## Ru(0001) surface with a 1/4 ML p(2×2) oxygen adlayer in hcp hollow sites, surface Ru atom (bonded to 9 Ru, and to Cl of the adsorbate; 1.2 Å below the adsorbate-free surface's top heavy atom; one of 3 alike) beside reacted InCl3 (split into In (on Ru) and 3 × Cl (on Ru)), at a coverage of 0.99/nm²
r²SCAN+rVV10 results
remark: other products may be lower
min. Ru-Ru bond distance: 2.58 Å
max. Ru-Ru bond distance: 2.71 Å
length of the Ru-Cl bond to the adsorbed species: 2.34 Å